Simulation summary

Q: What does PBEsol give for Ga2NP (P3m1) (-1.5% (0001) biaxial strain)?
A: The strain along the (0001) plane normal is 0.709 %.

Q: What does PBEsol give for Zn2Ga3AlO8 (R-3m) (+0.75% biaxial strain in the (0001) plane)?
A: The strain along the (0001) plane normal is -0.491 %.

Q: What does PBE give for NbTaC2 (P-6m2) (-0.8% (0001) biaxial strain)?
A: The strain along the (0001) plane normal is 0.260 %.

Task: estimate the PBEsol result for Sn4GeSeTe4 (R3m) (+1.2% biaxial strain in the (0001) plane).
Answer: strain along the (0001) plane normal -1.312 %

Task: estimate the PBE result for Cu3Co5 (P-6m2) (+1.2% (0001) biaxial strain).
Answer: strain along the (0001) plane normal -0.752 %

Q: What does PBEsol give for NiCo4Si10 (R-3m) (+1% (0001) biaxial strain)?
A: The strain along the (0001) plane normal is -0.705 %.

Q: What does PBEsol give for AlGaInN3 (P3m1) (-1.5% (0001) biaxial strain)?
A: The strain along the (0001) plane normal is 0.832 %.

Task: estimate the PBE result for FeMgO3 (R-3) (-1% (0001) biaxial strain).
Answer: strain along the (0001) plane normal 0.815 %